DFT results

[LAK ΔSCF on r2SCAN geometries] amorphous InGaZnO4, Ga atom (neighbours O at 1.82, 1.82, 1.87 and 1.89 Å; nearest metal Ga at 2.93 Å; 2.61 Å from the defect) at interstitial H (charge +1; as a hydroxyl; nearest metals Ga at 2.4 Å, Zn at 2.6 Å, Ga at 2.6 Å, Ga at 3.1 Å and Zn at 3.1 Å) (remark: not checked against measurements; a learned potential made the glass; without the cell's charged background, about 0.2 eV higher per unit of positive charge): Ga 2p chemical shift in binding energy, referenced to the average of all Ga sites in the defect-free film = 0.48 eV